Simulation summary

Compound; Case; Method; Remark; Mean polar displacement of Sn along a [Å]; Mean polar displacement of Sn along b [Å]; Mean polar displacement of Sn along c [Å]; Ionic polarization from formal charges [μC/cm²]
Ruddlesden-Popper Sr5Sn4O13; stress-free, space group Cmc21, the ideal Ruddlesden-Popper cell's axes a ≤ b; DFT-PBEsol; not checked against measurements; 0.004; 0.004; 0.000; 2.3